Simulation summary

1. a free-standing (110) film of 6 cation layers cut from rutile (P42/mnm) TiO2, 2×1 cell, bare, doped with 1 Si for Ti per 38 Å² cell, dopants in the second cation layer: r²SCAN+rVV10 (remark: not checked against measurements; the k-mesh can miss a band edge) ionisation energy (face near the dopants) 7.60 eV, ionisation energy (far face) 7.50 eV, electron affinity (face near the dopants) 5.37 eV, electron affinity (far face) 5.26 eV, calculated band gap (counting any surface states) 2.23 eV
2. wurtzite AlN (space group P6₃mc, no. 186), cobalt dopant on an aluminum site, charge -2, spin 1, about C1 symmetry, nucleus: Al with 4 N at 1.81 to 1.92 Å, 3.15 Å from the atom with the most spin: r²SCAN on HSE06 geometries (remark: the isotropic part lacks core polarization) isotropic ²⁷Al hyperfine coupling a 3.83 MHz, axial ²⁷Al hyperfine coupling b (A∥ = a + 2b) 0.64 MHz
3. chlorine-terminated silicon (111) with one Si-Cl bond per top-layer atom, etch step (*Si)3SiCl + H2O(g) → (*Si)3Si(OH) + HCl(g) (H2O replacing Cl), 1.15 nm² surface cell: transition-state theory on RPBE//r²SCAN+rVV10 (remark: r2SCAN+rVV10 missed its lab check on barriers) log10 of the rate of crossing the barrier in s⁻¹ (from the gas at 1 Torr, per free site, 25 °C) -27.8, log10 of the rate of crossing the barrier in s⁻¹ (from the gas at 1 Torr, per free site, 250 °C) -15.3, log10 of the rate of crossing the barrier in s⁻¹ (from the gas at 1 Torr, per free site, 600 °C) -8.5
4. clean m-HfO₂(-111), recoil ejection of O from the surface, θ = 50° from the outward normal, φ random over open azimuths, highest atom O with 2 O-Hf surface bonds, 1.31 nm² cell, T = 0 K: r²SCAN mean length of its O-Hf bonds to the surface (before the kick) 1.96 Å, Bader charge of the kicked O (before the kick) -1.20 e, mean Bader charge of the Hf bonded to it (before the kick) 2.60 e
5. rhombohedral Bi₂Se₃, chromium interstitial defect: r²SCAN+rVV10 with HSE06 band edges (remark: a lower state may be missing; this method missed its lab check on levels) zero phonon line (electron capture at charge +3) 0.42 eV, relaxation energy (electron capture at charge +3) 0.20 eV, classical barrier to nonradiative capture (electron capture at charge +3) 0.07 eV
6. 3C-SiC, hydrogen interstitial defect, in the q = +1 charge state: r²SCAN + T-matrix (remark: not checked against measurements; the defect's scattering is probably a little low; a charged defect's resonance can depend on the cell's size; rough, as an atom is too loosely held to be harmonic; its structure depends on the supercell's size) lowest resonant phonon-scattering frequency (sharp or broad, from the scattering phase shifts) 2.0 THz
7. beta-Si₃N₄, technetium dopant on a silicon site, charge +1, spin 1, about Cs symmetry, nucleus: Si with 4 N at 1.72 to 1.76 Å, 3.23 Å from the atom with the most spin, mean of 2 alike: HSE net spin on the atom (in its Voronoi cell) 0.011 electrons, net s spin on the atom (in its PAW sphere) 0.002 electrons, net p spin on the atom (in its PAW sphere) 0.005 electrons, net d spin on the atom (in its PAW sphere) 0.003 electrons
8. gaseous Si(OMe)3(O2CH), name: (formato)trimethoxysilane: G0W0@ωB97X-D3(BJ)//ωB97X-D3(BJ) binding energy of occupied level 7 (counted from the highest, with levels of like energy grouped) 13.8 eV, binding energy of occupied level 8 (counted from the highest, with levels of like energy grouped) 15.3 eV, binding energy of occupied level 9 (counted from the highest, with levels of like energy grouped) 15.6 eV, binding energy of occupied level 10 (counted from the highest, with levels of like energy grouped) 15.8 eV, binding energy of occupied level 11 (counted from the highest, with levels of like energy grouped) 16.1 eV, binding energy of occupied level 12 (counted from the highest, with levels of like energy grouped) 16.7 eV
9. surface obtained by adding 3.6 Br atoms per nm² to bare Al(111), recoil ejection of AlBr from the surface, AlBr kicked as a unit along the outward surface normal, shared ligands included, bound by 9 Al-Al and 1 Br-Al bonds, Al 2.66 Å below the topmost atom, 0.83 nm² supercell, T = 0 K, one 3.212 eV recoil trajectory: r²SCAN molecular dynamics gain in potential energy (at 260.97 fs) 2.57 eV, gain in potential energy (at 373.94 fs) 2.51 eV
10. α-Al2O3 (space group R-3c), Mo on Al's site, charge +1, spin 1, about C1 symmetry, nucleus: Al with 6 O at 1.83 to 1.99 Å, 3.54 Å from the atom with the most spin, mean of 2 alike: HSE quadrupole coupling eQVzz/h of ²⁷Al 2.80 MHz, field-gradient asymmetry η 0.85, net spin on the atom (in its Voronoi cell) 0.004 electrons, net s spin on the atom (in its PAW sphere) 0.001 electrons, net p spin on the atom (in its PAW sphere) 0.002 electrons, net d spin on the atom (in its PAW sphere) 0.001 electrons
11. an extra O atom in amorphous Ti42C17N41, in one cell, at the most stable site, with nearby atoms Ti 1.87, Ti 1.99, Ti 2.01, Ti 2.25 Å away, without zero-point energy: r²SCAN (remark: not checked against measurements; a learned potential made the glass) solution energy at the most stable site (per atom, from triplet O2 gas) -3.91 eV
12. H-free a-SiO_xC_y with 9 at.% C (cell composition Si₄₂C₁₀O₆₄), reaction Si-O + CH3OH → Si-OCH3 + H-O of one molecule with one Si-O bond, at one typical 1.63 Å bond of the attacked SiO4 unit, leaving O shared by 2 Si with a bond angle of 134°, transition-state values: r²SCAN+rVV10 (remark: the glass is a bond-switching model) imaginary wavenumber with the rest of the glass held still 716 cm-1, distance from the attacked Si to the leaving O 1.97 Å, distance from the attacked Si to the molecule's O 1.78 Å, distance from the molecule's O to the transferred H 1.27 Å, distance from the leaving O to the transferred H 1.16 Å